First-principles data

Calculations on La₂Mn₃FeSi₄ (P-4m2) with r2SCAN+DMFT at 600 K with a fixed double counting yield a DMFT-calculated visible light transmission (VLT) through a 10 nm metal layer of 30 %, an energy gap of the paramagnetic phase in the DMFT optical-response calculation of 0.0 eV, a DMFT optical spectral weight below 0.5 eV relative to band theory of 62 %, a DMFT absorption coefficient at 5000 nm of 19.2 per μm, a R(5000 nm) from DMFT of 77 % and a DMFT solar absorptance of a flat surface of 48.6 %.